First-principles data

OFR2 gives Ir10MoTa [C2/m] (remark: doubtful: it includes the strain energy of another functional's geometry) a mixing enthalpy with respect to Cmmm MoIr5 and Cmmm TaIr5 of -0.572 meV atom⁻¹.